compound & space group & system & method & remark & result & expt. \\
\hline
PbCd₅Se₅Te & Cm, monoclinic & - & PBEsol & - & electron band mass 0.33 m_e & - \\
Cr3Pb & Pm-3n & - & PBEsol & doubtful & near-Fermi-level density of states (DOS, window half-width ≈ 0.2 eV) 1.052 states/eV per atom & - \\
In₄GaSbAs₄ & I4mm, tetragonal & - & SevenNet-l3i5 (machine-learned potential) & without LO-TO splitting & ω_max(Γ) 187 cm⁻¹ & - \\
Hf₅NbCN₅ & P3m1, trigonal & at 16 GPa & PBE & - & (V − V0)/V0 -5.204 % & - \\
sodium lanthanum lead oxide NaLaPb₂O₆ & I4̄2m, tetragonal & - & PBEsol & - & calculated minimum direct energy gap 0.147 eV & - \\
Ba₃AsPO₈ & R3m, rhombohedral & +1.5% uniaxial strain along [0001] & PET-OMat-S (machine-learned potential) & - & volume 16.1 Å³/atom & - \\
CsAgGe₂Cl₆ & P4/mmm, tetragonal & - & r²SCAN & - & calculated energy gap 0.00 eV & - \\
indium iodide InI & - & ultrathin sheet & LDA & - & ΔHf -0.62 eV per atom & - \\
MoReSe4 & P-6m2 & - & PW91 & doubtful: it includes the strain energy of another functional's geometry & ΔHf -0.38 eV per atom & - \\
LiPd4CuAl2 & R-3m & - & PET-OMat-S (machine-learned potential) & - & ΔHf -0.72 eV per atom & - \\
GeSiO₄ & Ima2, orthorhombic & - & r²SCAN & - & density 2.250 g/cm3; average nearest-neighbor distance 1.645 angstrom; lattice parameter a 5.388 angstrom; cell parameter along the b axis 9.244 angstrom; c lattice constant 9.761 angstrom; ⟨d⟩ from the Ge site to its 4 NNs 1.723 angstrom & - \\
rock-salt YAs & Fm-3m & on the lattice of YP & PBEsol & - & average nearest-neighbor distance 2.801 angstrom; ⟨d⟩ from the As site to its 6 NNs 2.801 angstrom & - \\
cubic Laves phase LuAl2 & Fd-3m & - & PET-OMat-S (machine-learned potential) & - & volume 19.4 Å³/atom & - \\
molybdenum niobium selenide MoNbSe₄ & P6̄m2, hexagonal & - & PBE+D3(BJ) & - & near-Fermi-level density of states (DOS, window half-width ≈ 0.2 eV) 0.464 states/eV per atom & - \\
indium aluminum gallium selenide InAlGa₂Se₆ & Cm, monoclinic & - & LDA & - & volume 22.8 Å³/atom & - \\
cubic perovskite BaTiO₃ & - & - & rigid-ion Morse (force field) & - & bulk modulus K 163 GPa & bulk modulus = 200 GPa (cubic perovskite) \\
Si₄CSn₃ & Pm, monoclinic & at 2 GPa & r2SCAN+rVV10 & - & volume 21.3 Å³/atom & - \\
SnGeSiCO₈ & Imm2, orthorhombic & - & SevenNet-l3i5 (machine-learned potential) & - & volume 12.8 Å³/atom & - \\
GeSi₅N₈ & Pm, monoclinic & -3% biaxial strain in the (010) plane & r²SCAN & - & longest Si–X distance (X = first-shell neighbor) 1.741 angstrom; ε⊥ (normal to the (010) plane) 1.421 % & - \\
HfTiSe₂Te₂ & P3m1, trigonal & -0.5% biaxial strain in the (0001) plane & r²SCAN & doubtful & near-Fermi-level density of states (DOS, window half-width ≈ 0.2 eV) 0.224 states/eV per atom & - \\
scandium indium aluminum nitride Sc₄InAl₃N₈ & C2/m, monoclinic & +1% uniaxial strain along [100], other dimensions held & PBE & - & direction-averaged hole mass mh (harmonic mean) 0.454 m_e; energy relative to the unstrained structure 1.031 meV/atom; axial stress under uniaxial loading (tensile positive) 3.051 GPa & - \\
KFe2As2 & I4/mmm & -3% uniaxial strain along [110] & PBE & - & average lateral strain 1.007 % & - \\
manganese cobalt copper germanide Mn₂CoCuGe₂ & P6̄m2, hexagonal & - & MACE-MPA-0 (machine-learned potential) & - & Voigt–Reuss–Hill shear modulus 54.11 GPa; Young's modulus (Voigt–Reuss–Hill average) 140.9 GPa; elastic stiffness constant C11 237.4 GPa; elastic stiffness constant C12 116.5 GPa; elastic stiffness constant C13 55.34 GPa; elastic stiffness constant C33 171.8 GPa & - \\
Ga₄TeSe₂S & P3m1, trigonal & - & PBE+D3(BJ) & - & electron band mass 0.12 m_e & - \\
ZrNbSi2 & Pmmm & - & PBEsol & - & lattice parameter a 3.705 angstrom; cell parameter along the b axis 3.808 angstrom; c lattice constant 4.662 angstrom; density 6.066 g/cm3; average nearest-neighbor distance 2.657 angstrom; min. Zr–1NN distance 2.657 angstrom & - \\
SiS₂ & P4₂/nmc, tetragonal & on the lattice of GeS2 & LDA (VWN) & - & calculated minimum direct energy gap 1.626 eV & - \\
In₄TeSe₂S & P3m1, trigonal & - & PBEsol+D3 & without LO-TO splitting & ω_max(Γ) 259 cm⁻¹ & - \\
copper aluminum germanide Cu₆AlGe & Pmm2, orthorhombic & +1% biaxial strain in the (100) plane & r²SCAN & - & near-Fermi-level density of states (DOS, window half-width ≈ 0.2 eV) 0.274 states/eV per atom; energy relative to the unstrained structure 1.946 meV/atom; average in-plane stress (σxx + σyy)/2 (tensile > 0) 2.490 GPa & - \\
Sn₂GeSeTe₂ & P3̄m1, trigonal & -1.5% biaxial strain in the (10-10) plane & PBE & - & volume 28.5 Å³/atom & - \\
WMoC2 & Pmm2 & -0.8% uniaxial strain along [010] & PW91 & - & calculated energy gap 0.00 eV & unstrained WMoC2 (hexagonal, P-6m2): band gap = 0 eV (a metal, no gap) \\
Hf₂Nb₂C₃N & R3m, rhombohedral & - & LDA & - & density 10.96 g/cm3; average nearest-neighbor distance 2.229 angstrom; lattice parameter a 3.163 angstrom; c lattice constant 31.10 angstrom; ⟨d⟩ from the Nb site to its 6 NNs 2.224 angstrom & - \\
In3GaSbAs3 & Pm & -1.5% biaxial strain in the (001) plane & PET-OMat-S (machine-learned potential) & - & energy relative to the unstrained structure 3.872 meV/atom; average in-plane stress (σxx + σyy)/2 (tensile > 0) -1.360 GPa & - \\